* wurtzite aluminum nitride (space group P6$_{3}$mc), C at the N position neighboring the H interstitial, charge +1, spin 1/2, about Cs symmetry, nucleus: Al with 3 N at 1.84 to 1.85 Å and 1 C at 2.22 Å, 2.22 Å from the atom with the most spin: DD-PBE0 on HSE06 geometries (remark: the isotropic part lacks core polarization) ²⁷Al isotropic hyperfine coupling constant -31.9 MHz, ²⁷Al anisotropic hyperfine constant b (A∥ = a + 2b) 10.8 MHz
* alpha-Al2O3 (space group R-3c), Zr on Al's site, charge 0, spin 1/2, about C1 symmetry, nucleus: Al with 6 O at 1.84 to 1.97 Å, 3.57 Å from the atom with the most spin: PBEsol on HSE06 geometries (remark: the isotropic part lacks core polarization) ²⁷Al isotropic hyperfine coupling constant 5.71 MHz, ²⁷Al anisotropic hyperfine constant b (A∥ = a + 2b) 0.57 MHz